{"formula": "cerium nickel rhodium boride (CeNiRh2B)", "sg": "No. 99", "case": "(111)-oriented surface, slab: large", "xc": "the study of adsorption in HSE06+D4 (starting from r²SCAN's structures)", "N* adsorption energy ΔE_ads (hybrid DFT, HSE06+D4) [eV]": -2.01}